HgTa2O6 (Cmc21) by PBE → formation enthalpy -2.2 eV per atom